Simulation summary

| crystal | space group | method | width of the hyperbolic range of photon energy [eV] | chroma C* | lightness L* | redness a* | yellowness b* | least plasma energy over polarisations [eV] |
|---|---|---|---|---|---|---|---|---|
| Bi2Ni2Pr | P4/nmm | DFT (r2SCAN) | 0.00 | 10 | 77 | -1 | 10 | 3.19 |
| LuMoSi | Pnma | DFT (r2SCAN) | 0.00 | 1 | 77 | 1 | -1 | 2.37 |